First-principles data

formula, system, theory, remark, result
"hydroxylated (101) surface of α-cristobalite SiO2, 4.9 OH nm⁻², all single silanols", "reaction O-SbCl2* + Te(SiMe3)2 → O-SbCl(Te(SiMe3))* + SiMe3Cl (ligand swap with a co-reactant; following O-H* + SbCl3 → O-SbCl2* + HCl; the grafted Sb is bonded to one O of the surface), in-plane supercell area 1.63 nm²", RPBE//r2SCAN+rVV10, not checked against measurements, "activation barrier (from the adsorbed state) 0.95 eV; transition-state energy (relative to the separated reactants) 1.26 eV; reverse barrier (from the adsorbed products) 1.20 eV; overall barrier (largest rise from any state to a later one, desorption included) 1.26 eV"
Si(111):Br (1 Br per top Si), "etch step (*Si)3SiBr + H2O(g) + H2O(g) → (*Si)3Si(OH) + HBr(g) + H2O(g) (H2O replacing Br, with a second H2O as the proton's relay), A_cell = 1.15 nm²", rev-vdW-DF2//r2SCAN+rVV10, r2SCAN+rVV10 missed its lab check on barriers, activation barrier (from the adsorbed state) 1.44 eV; transition-state energy (relative to the separated reactants) 0.95 eV; reverse barrier (from the adsorbed products) 1.58 eV
"Ge(111)-2×2 with adatoms, otherwise clean", "reaction I* + H* → HI(g) (recombinative desorption) at an adatom and the nearest rest atom (Ge-I and Ge-H), in-plane supercell area 1.66 nm²", r2SCAN+rVV10, this method missed its lab check on barriers; no saddle was found, activation barrier 1.75 eV
β-Si3N4(0001) with 6.0 NH2 and 6.0 NH per nm², "reaction N-H* + Al(OMe)3 → N-Al(OMe)2* + MeOH (first ligand exchange), 1.50 nm² cell", HSE06-D3(BJ)//r2SCAN+rVV10 with a ωB97M-V cluster correction, r2SCAN+rVV10 missed its lab check on barriers; a higher saddle may lie on the way; a lower path may exist, activation barrier (from the adsorbed state) 1.65 eV; transition-state energy (relative to the separated reactants) -0.45 eV; reverse barrier (from the adsorbed products) 0.83 eV
"α-phase Al2O3(0001) surface after hydroxylation, with an areal density of bridging OH of 15.3 nm⁻²", "reaction O-H* + Sb(OEt)3 → O-Sb(OEt)2* + EtOH (first ligand exchange), in-plane supercell area 1.37 nm²", r2SCAN+rVV10, this method missed its lab check on barriers, "activation barrier (from the adsorbed state) 0.69 eV; transition-state energy (relative to the separated reactants) -0.59 eV; reverse barrier (from the adsorbed products) 0.03 eV; overall barrier (largest rise from any state to a later one, desorption included) 0.69 eV"
hydroxylated m-HfO2(-111) with 2.3 terminal and 2.3 bridging OH groups per nm², "reaction O-W(NtBu)2(NMe2)* + H2O → O-W(NtBu)2(OH)* + HNMe2 (co-reactant's ligand exchange; following O-H* + W(NtBu)2(NMe2)2 → O-W(NtBu)2(NMe2)* + HNMe2; the grafted W is bonded to two O of the surface), in-plane supercell area 1.31 nm²", HSE06-D3(BJ)//r2SCAN+rVV10, r2SCAN+rVV10 missed its lab check on barriers; a higher saddle may lie on the way; the barrier may be largely the molecule's release from another site, activation barrier (from the adsorbed state) 2.15 eV; transition-state energy (relative to the separated reactants) 0.93 eV; reverse barrier (from the adsorbed products) 1.82 eV
clean Si(001)-2×1, "reaction SiH3Cl(g) → SiH2Cl* + H* (dissociative adsorption) at neighbouring atoms of two dimers in one row (bare Ge and bare Ge), 2.36 nm² cell", HSE06-D3(BJ)//r2SCAN+rVV10, "r2SCAN+rVV10 missed its lab check on barriers; a state with two lone dangling bonds may have a lower, spin-polarized form", activation barrier (from the adsorbed state) 0.69 eV; overall barrier (largest rise from any state to a later one) 0.69 eV